First-principles data

| compound | symmetry | system | functional | result | observed |
|---|---|---|---|---|---|
| BaBeGeO$_{4}$ | Cm | - | r²SCAN | ρ 4.649 g/cm3; average distance from each atom to its closest neighbor 1.785 Å; lattice parameter a 8.914 Å; cell parameter along the b axis 5.396 Å; lattice constant c 5.078 Å; interaxial angle β in the conventional cell 124.1 ° | - |
| yttrium ruthenium aluminum silicide Y$_{3}$RuAl$_{3}$Si$_{2}$ | P$\bar{6}$2m | - | r²SCAN | ρ 4.797 g/cm3; average distance from each atom to its closest neighbor 2.748 Å; lattice parameter a 6.897 Å; lattice constant c 4.242 Å; average Ru-site bond length (9 nearest neighbors) 2.729 Å | - |
| Ti-Rh-Mn-Co compound Ti$_{6}$Rh$_{2}$MnCo$_{3}$ | I4mm | - | GGA-PBEsol | ρ 7.575 g/cm3; average distance from each atom to its closest neighbor 2.549 Å; lattice parameter a 4.203 Å; lattice constant c 17.98 Å; mean interatomic distance between cobalt and its 8 nearest neighbouring atoms 2.549 Å; mean interatomic distance between manganese and its 8 nearest neighbouring atoms 2.545 Å | - |
| Mg-Hf-Zr-In compound MgHfZrIn | P2/m | - | r²SCAN | ρ 7.886 g/cm3; mean interatomic distance between zirconium and its 12 nearest neighbouring atoms 3.122 Å; mean interatomic distance between hafnium and its 12 nearest neighbouring atoms 3.122 Å | - |
| Zr-Li-Cu compound Zr$_{4}$LiCu | Cmmm | - | r²SCAN | ρ 6.074 g/cm3; average distance from each atom to its closest neighbor 2.896 Å; lattice parameter a 4.579 Å; cell parameter along the b axis 11.30 Å; lattice constant c 4.600 Å; average Li-site bond length (12 nearest neighbors) 3.016 Å | - |
| NaMgZnBO$_{3}$Br$_{2}$ | R3 | - | HSE | ρ 2.850 g/cm3; average distance from each atom to its closest neighbor 1.939 Å; lattice parameter a 4.922 Å; lattice constant c 27.60 Å; average Na-site bond length (6 nearest neighbors) 3.159 Å | - |
| Ta-Mn-Co-Pd compound Ta$_{6}$Mn$_{4}$CoPd | I4/mmm | - | r²SCAN | ρ 13.91 g/cm3; average distance from each atom to its closest neighbor 2.642 Å; lattice parameter a 4.309 Å; lattice constant c 18.91 Å; d$_{avg}$ (Ta site to first-shell neighbours) 2.780 Å | - |
| calcium aluminum selenide Ca$_{2}$Al$_{2}$Se$_{5}$ | P$\bar{3}$m1 | - | HSE06+D3 | ρ 3.754 g/cm3; average distance from each atom to its closest neighbor 2.526 Å; lattice parameter a 4.006 Å; lattice constant c 16.83 Å; average Ca-site bond length (6 nearest neighbors) 2.880 Å | - |
| ZrWO4 | Pc | - | r²SCAN | ρ 8.491 g/cm3; average distance from each atom to its closest neighbor 2.045 Å; lattice parameter a 5.046 Å; cell parameter along the b axis 5.043 Å; lattice constant c 5.332 Å; interaxial angle β in the conventional cell 102.2 ° | - |
| MgNb2S6 | C2/m | - | GGA-PBEsol | ρ 2.971 g/cm3; average distance from each atom to its closest neighbor 2.294 Å; lattice parameter a 12.01 Å; cell parameter along the b axis 4.366 Å; lattice constant c 8.714 Å; interaxial angle β in the conventional cell 100.0 ° | - |
| CdTlGaSe2Te2 | C2 | - | r²SCAN | ρ 5.916 g/cm3; average distance from each atom to its closest neighbor 2.561 Å; lattice parameter a 8.623 Å; cell parameter along the b axis 11.50 Å; lattice constant c 6.199 Å; interaxial angle β in the conventional cell 133.1 ° | - |
| Ga$_{4}$Al$_{2}$AsP$_{5}$ | Cm | - | r²SCAN | ρ 3.752 g/cm3; average distance from each atom to its closest neighbor 2.368 Å; lattice parameter a 20.13 Å; cell parameter along the b axis 3.876 Å; lattice constant c 6.384 Å; interaxial angle β in the conventional cell 90.03 ° | - |
| Cr-Rh compound CrRh$_{3}$ | P6$_{3}$/mmc | - | r²SCAN | ρ 11.03 g/cm3; average distance from each atom to its closest neighbor 2.647 Å; lattice parameter a 5.407 Å; lattice constant c 4.289 Å; average Cr-site bond length (12 nearest neighbors) 2.675 Å | - |
| silicon(IV) fluoride (SiF$_{4}$) | I$\bar{4}$3m | - | HSE06+D3 | ρ 2.166 g/cm3; average distance from each atom to its closest neighbor 1.564 Å; min. Si–1NN distance 1.564 Å; d$_{max}$ from Si to its first coordination shell 1.564 Å | density 2.18 g/cm³ |
| ordered In$_{0.25}$Ga$_{0.75}$Te$_{0.25}$Se$_{0.5}$S$_{0.25}$ | Cm | - | r2SCAN+D3(BJ) | ρ 4.960 g/cm3; average distance from each atom to its closest neighbor 2.467 Å; lattice parameter a 16.86 Å; cell parameter along the b axis 3.857 Å; lattice constant c 6.689 Å; interaxial angle β in the conventional cell 99.10 ° | - |
| beryllium telluride (BeTe) | F$\bar{4}$3m | +1.5% uniaxial strain along [001] | r²SCAN | ρ 4.963 g/cm3; average distance from each atom to its closest neighbor 2.458 Å; min. Be–1NN distance 2.458 Å; d$_{max}$ from Be to its first coordination shell 2.458 Å; mean ε$_{trans}$ -0.401 % | unstrained BeTe (zincblende, F-43m): density 5.09 g/cm³ (calculated density) |